DFT results

compound, case, theory, remark, result
clean (110) facet of W, "reaction HfCp(NMe2)3 → Hf(C5H5)(NMe2)2* + NMe2* (HfCp(NMe2)3 = (cyclopentadienyl)tris(dimethylamido)hafnium) at a full inhibitor layer of butyl(dimethylamino)dimethylsilane (bound by SiMe2(nBu)(NMe2) → SiC8H20N* + ½ H2; 2.0 per nm²), less one molecule per cell,, simulation cell cross-section 1.48 nm²", r²SCAN+rVV10, "not checked against measurements; from a constrained structure, not a true saddle; the top may be a constrained point on the way into the layer", "ΔE‡ relative to the separated reactants -0.32 eV; activation energy Ea referenced to the adsorbed state 0.66 eV; increase in TS energy caused by the inhibitor, relative to the uninhibited surface, each at its best site 2.65 eV"
a-HfO2 slab with 6.7 surface OH per nm², "reaction Hf(NMe2)4 → HfC8H24N4(H)* (in which the surface's O-H bond parts, with what it took from the surface in brackets; Hf(NMe2)4 = tetrakis(dimethylamido)hafnium) at a full inhibitor layer of butylphosphonic acid (bound by BuPO3H2 + OH* → PC4H10O3* + H2O; 3.3 per nm²), simulation cell cross-section 1.19 nm²", rev-vdW-DF2//r²SCAN+rVV10, not checked against measurements; an unconfirmed saddle; one patch of a glass that a learned potential made, "ΔE‡ relative to the separated reactants 0.68 eV; activation energy Ea referenced to the adsorbed state 1.38 eV; increase in TS energy caused by the inhibitor, relative to the uninhibited surface, each at its best site 2.56 eV"
amorphous Al2O3 with 7.2 OH per nm², "reaction [CH3S]* + MoCl5 → Cl* + [CH3S]MoCl4 at a full inhibitor layer of methanethiol (bound by MeSH + OH* → CH3S* + H2O; 4.5 per nm²), less one molecule per cell,, 1.11 nm² cell", HSE06-D3(BJ)//r²SCAN+rVV10, not checked against measurements; an unconfirmed saddle; one patch of a glass that a learned potential made; the slab has a lower form, ΔE‡ relative to the separated reactants -1.53 eV; activation energy Ea referenced to the adsorbed state 0.42 eV
amorphous Si3N4 with 4.3 NH2 and 4.3 NH per nm², "reaction N-H* + Ru(tmm)(CO)3 → N-Ru(CO)3(tmm·H)* (Ru(tmm)(CO)3 = tricarbonyl(trimethylenemethane)ruthenium) at a full inhibitor layer of HCOOH (bound by HCOOH + NH2* → CHO2* + NH3; 4.3 per nm²), 1.16 nm² cell", optB88-vdW//r²SCAN+rVV10, "not checked against measurements; from a constrained structure, not a true saddle; its edge-sharing tetrahedra may be unusually reactive; one patch of a glass that a learned potential made; the slab has a lower form; the true top may be higher", "ΔE‡ relative to the separated reactants 0.60 eV; activation energy Ea referenced to the adsorbed state 1.40 eV; increase in TS energy caused by the inhibitor, relative to the uninhibited surface, each at its best site 0.47 eV"
a-SiO2 slab with 4.1 surface OH per nm², "reaction O-H* + AlEt3 → O-AlEt2* + C2H6 (AlEt3 = triethylaluminium) at a full inhibitor layer of (dimethylamino)trimethylsilane (bound by SiMe3(NMe2) + H* → SiC3H9* + C2H7N; 2.8 per nm²), less one molecule per cell,, simulation cell cross-section 1.45 nm²", optB88-vdW//r²SCAN+rVV10, not checked against measurements; one patch of a glass that a learned potential made; the slab has a lower form, "ΔE‡ relative to the separated reactants -0.53 eV; activation energy Ea referenced to the adsorbed state 0.67 eV; increase in TS energy caused by the inhibitor, relative to the uninhibited surface, each at its best site 0.58 eV; reaction energy before product desorption, relative to the separated reactants -3.02 eV; ΔE, separated reactants → separated products -2.59 eV"
Cu2O(100) with 5.6 bridging OH per nm² (a model of copper's native oxide), "reaction [C4H9S]* + Ru(EtCp)2 → EtCp* + [C4H9S]Ru(EtCp) (Ru(EtCp)2 = bis(ethylcyclopentadienyl)ruthenium) at a full inhibitor layer of butanethiol (bound by BuSH + OH* → C4H9S* + H2O; 5.6 per nm²), 1.43 nm² cell", optB88-vdW//r²SCAN+rVV10, "not checked against measurements; a surface atom is drawn up, over an unknown barrier; an inhibitor lifts off the surface, over an unknown barrier; from a constrained structure, not a true saddle", ΔE‡ relative to the separated reactants 5.46 eV
Si(111) surface covered with adsorbed chlorine, "reaction SiH2(g) + Cl* → SiH2Cl* (insertion in a surface bond) at a surface Si atom, periodic surface cell, 1.15 nm²", RPBE//r²SCAN+rVV10, not checked against measurements; a structure isn't fully relaxed; other bonds change too; the saddle covers only part of the step; the saddle may be that of another motion, ΔETS with reactants at infinite separation as reference 0.43 eV
a-Ta2O5 slab with 4.7 surface OH per nm², "reaction O-H* + MoO2Cl2 → O-MoO2Cl* + HCl at a full inhibitor layer of ethanol (bound by EtOH + OH* → C2H5O* + H2O; 4.7 per nm²), less one molecule per cell,, simulation cell cross-section 1.27 nm²", optB88-vdW//r²SCAN+rVV10, "not checked against measurements; from a constrained structure, not a true saddle; one patch of a glass that a learned potential made; the products lie above the transition state; the slab has a lower form", "ΔE‡ relative to the separated reactants -0.72 eV; increase in TS energy caused by the inhibitor, relative to the uninhibited surface, each at its best site 0.53 eV"
clean (111) facet of Cu, "reaction [C12H28NSi]* + Hf(NMe2)4 → NMe2* + [C12H28NSi]Hf(NMe2)3* (Hf(NMe2)4 = tetrakis(dimethylamido)hafnium) at a full inhibitor layer of (dimethylamino)dimethyl(octyl)silane (bound by SiMe2(nOct)(NMe2) → SiC12H28N* + ½ H2; 1.3 per nm²), simulation cell cross-section 1.48 nm²", rev-vdW-DF2//r²SCAN+rVV10, not checked against measurements; an unconfirmed saddle, ΔE‡ relative to the separated reactants 1.25 eV; activation energy Ea referenced to the adsorbed state 1.93 eV
pristine TiN(100), "reaction [C4H9S]* + Mo(NtBu)2(NMe2)2 → NMe2* + [C4H9S]Mo(NtBu)2(NMe2) (Mo(NtBu)2(NMe2)2 = bis(tert-butylimido)bis(dimethylamido)molybdenum) at a full inhibitor layer of butanethiol (bound by BuSH → C4H9S* + ½ H2; 5.6 per nm²), simulation cell cross-section 1.78 nm²", rev-vdW-DF2//r²SCAN+rVV10, "not checked against measurements; from a constrained structure, not a true saddle; the reference layer relaxed to a lower form", ΔE‡ relative to the separated reactants 8.24 eV; activation energy Ea referenced to the adsorbed state 8.75 eV
a-InGaZnO4 slab with 6.9 surface OH per nm², "reaction O-[C3H9Si]* + HfCl4 → O-HfCl3* + [C3H9Si]Cl at a full inhibitor layer of (dimethylamino)trimethylsilane (bound by SiMe3(NMe2) + H* → SiC3H9* + C2H7N; 3.4 per nm²), less one molecule per cell,, simulation cell cross-section 1.16 nm²", r²SCAN+rVV10, not checked against measurements; one patch of a glass that a learned potential made; the slab has a lower form, "ΔE‡ relative to the separated reactants 0.50 eV; activation energy Ea referenced to the adsorbed state 1.01 eV; reaction energy before product desorption, relative to the separated reactants -1.02 eV"
bare Mo(110), "reaction MoCl5 → MoCl4* + Cl* at a full inhibitor layer of methanethiol (bound by MeSH → CH3S* + ½ H2; 7.8 per nm²), less one molecule per cell,, 1.54 nm² cell", r²SCAN+rVV10, "not checked against measurements; from a constrained structure, not a true saddle; the inhibitors move aside, over an unknown barrier", ΔE‡ relative to the separated reactants -1.84 eV
a-TiO2, "reaction Ti-O + H2O → Ti-OH + H-O of one molecule with one Ti-O bond, 3-bond average, typical sites", r²SCAN+rVV10, "barely checked against measurements; a learned potential made the glass; probably about 0.2 eV too low, to judge by coupled cluster on molecules; the search is unsure in glasses with a metal; at some sites the attacked bond doesn't fully break; at some sites a higher saddle may lie on the way", ETS (vs. free gas + empty glass) 1.10 eV
OH-terminated a-MoO3 (4.1 OH/nm²) as a model for molybdenum native oxide, "reaction Mo(cht)(CO)3 → Mo(cht)(CO)2* + CO (Mo(cht)(CO)3 = tricarbonyl(cycloheptatriene)molybdenum), simulation cell cross-section 1.46 nm²", optB88-vdW//r²SCAN+rVV10, "r2SCAN+rVV10 missed its lab check on barriers; from a constrained structure, not a true saddle; one patch of a glass that a learned potential made", ΔE‡ relative to the separated reactants -1.05 eV
amorphous WO3 with 4.1 OH/nm² (model of the native oxide on W), "reaction [C2H3O2]* + HfCl4 → Cl* + [C2H3O2]HfCl3 at a full inhibitor layer of acetic acid (bound by AcOH + OH* → C2H3O2* + H2O; 3.4 per nm²), less one molecule per cell,, simulation cell cross-section 1.46 nm²", r²SCAN+rVV10, "not checked against measurements; from a constrained structure, not a true saddle; one patch of a glass that a learned potential made", ΔE‡ relative to the separated reactants -0.28 eV
amorphous Si4O5N2, "reaction Si-N + HF → Si-F + H-N of one molecule with one Si-N bond, at one 1.84 Å bond picked for a low product, with the attacked Si bonded to 3 O and 1 N, and the leaving N to 3 Si at angles of 110° and 142° to the bond", PBE0-D3(BJ) on r²SCAN+rVV10 geometries, "barely checked against measurements; a learned potential made the glass; probably about 0.2 eV too low, to judge by coupled cluster on molecules", ETS (vs. free gas + empty glass) 0.32 eV; energy barrier relative to the most stable pre-reaction complex at the bond 0.34 eV